Calculated properties

When interstitial Ga near the interface of amorphous Al2O3 on amorphous InGaZn4O7 (1.0 Å into the amorphous InGaZn4O7 from interface 1, bonded to 5 O at charge +3, bonded to 3 O + 1 Zn at charge +1) is calculated with HSE (remark: one site in one model; includes a wider rearrangement of the stack; the defect moves or rebonds away from this site; this method missed its lab check), the defect effective U parameter centered on charge state +2 is -1.73 eV. When Mg on Hf's site next to Y on Hf's site in HfO2 (Pca21) (in its lowest form at each charge) is calculated with HSE (remark: the supercell may bias an open shell's anisotropy; not checked against measurements), the lowest eigenvalue of the elastic dipole tensor in charge state 0 (positive for lattice expansion) is -0.3 eV, the intermediate eigenvalue of the elastic dipole tensor in charge state 0 (positive for lattice expansion) is 13.6 eV and the maximum eigenvalue of the elastic dipole tensor Pij for q = 0 (positive = expansive) is 20.5 eV. We ran r2SCAN with half a core hole on an O atom (neighbours Ga at 1.91 Å (which has 5 O), Ga at 2.02 Å (5 O), In at 2.05 Å (6 O), In at 2.23 Å (6 O)) in amorphous In-Ga-O with In:Ga = 1:5 (undefected host, quenched structure no. 3, broadening width 1 eV, energies corrected to reproduce the experimental peak in ZnO) (remark: such values missed their lab check; a learned potential made the glass) and found that its O K-edge absorption onset at a cross section of 0.25 Mb is 532.49 eV, its centre of gravity of the oxygen K-edge X-ray absorption spectrum over 528–548 eV is 539.20 eV, its photon energy of the 1st of 2 absorption maxima at the oxygen K edge is 534.4 eV and its O K-edge NEXAFS peak energy (2nd peak out of 2) is 540.0 eV. When the reaction Co(EtCp)2* → Co(EtCp)* + (EtCp)* on Si-terminated CoSi2(111) precovered with 2.7 N(CH3)2 per nm² (lateral cell area: 1.49 nm²) is calculated with harmonic transition-state theory on optB88-vdW//rev-vdW-DF2 (remark: the same calculation in rev-vdW-DF2 missed its lab check on clean surfaces' barriers; may be too fast, as any rise to the separated fragments isn't counted), the 200 °C forward rate constant, log10(k/s⁻¹) is -13.3, the 300 °C forward rate constant, log10(k/s⁻¹) is -8.9, the 400 °C forward rate constant, log10(k/s⁻¹) is -5.8 and the common logarithm of the reaction probability per surface collision from the gas phase at 300 °C, layer blocking not included is -14.0. When Cr_In in cubic indium(III) oxide (charge state +2, total spin 1/2, In site with CN = 6 (avg. In–O 2.19 Å), point group ≈ C2) is calculated with DD-PBE0 on HSE06 geometries, the net spin magnetization summed over all Cr sites is 1.15 electrons, the net spin magnetization summed over all In sites is 0.02 electrons and the net spin magnetization summed over all O sites is -0.17 electrons. We ran GGA-PBEsol on the band of the symmetric C-H stretch of CH3 bonded to N (mixed with the C-H stretch of CH3 bonded to N; 2 modes per cell) at the reacting site after the step N-H* + Mo(NtBu)2(NMe2)2 → N-Mo(NtBu)2(NMe2)* + HNMe2 on β-Si3N4(0001) with 6.0 NH2 and 6.0 NH per nm² (1.5 nm² cell) (remark: not checked against measurements; the product may have lower forms) and found that its IR band intensity per simulation cell (electric field along the surface normal) is 44 km/mol. When transition state 2 in the aqueous-phase scission of the W-O bond of WO2(OH)-OWO2OH, a cluster model of WO3, by the HF2⁻ anion accompanied by NH4⁺ (3 further explicit waters, etchant at 1 mol/L, its parts already together, a path on which the metal first binds the new group; at this point: W-F forms and H transfer) is calculated with ωB97M-V/SMD//B3LYP-D4, the Wiberg index of the developing W···F bond is 0.15. When the reaction Si-C + HBr → Si-Br + H-C of one molecule with one Si-C bond in non-crystalline silicon oxycarbide containing 9 atom % C but no H (simulation cell Si42C10O64) (arithmetic mean across 3 typical bonds) is calculated with r2SCAN+rVV10 (remark: this method missed its lab check on reaction energies; the glass is a bond-switching model), the energy of the product minus that of the free molecule plus the empty glass is 1.16 eV. We ran DD-RSH-CAM on Ag_i in HZO (Cmmm) and found that its minimum Ag–O interatomic distance in charge state +3 is 1.92 Å, its minimum Ag–O interatomic distance in charge state +2 is 2.00 Å, its minimum Ag–O interatomic distance in charge state +1 is 2.16 Å and its minimum Ag–O interatomic distance in charge state -1 is 2.25 Å. We ran r2SCAN+rVV10 on K replacing Zn in ordered Mg₀.₅Zn₀.₅Se (P4̄m2) (ordered phase of the alloy) and found that its number of unpaired electrons in the 0 charge state is 1 and its number of unpaired electrons in the -1 charge state is 0.0. We ran HSE on K_C in 4H-silicon carbide (4H, C(h) site, charge state +1, 2 unpaired electrons) (remark: from a small supercell, whose images affect the defect strongly) and found that its potassium–silicon distance for the 4 closest silicon neighbors is 2.63 Å and its spring constant along the K–Si axis for each of the 4 nearest Si atoms is 5.4 eV/Å². When an O atom (bonded to 4 Zn; 3.39 Å from the defect) at an O vacancy (charge 0; the missing O was bonded to 1 Ga and 2 Zn; nearest metals Zn at 1.6 Å, Zn at 1.6 Å, Ga at 1.6 Å, Zn at 3.3 Å and Zn at 3.4 Å) in amorphous Ga-Zn-O with Ga:Zn = 1:2 is calculated with r²SCAN (remark: such values missed their lab check; a learned potential made the glass), the ¹⁷O C_Q is 1.59 MHz and the EFG asymmetry parameter η is 0.55.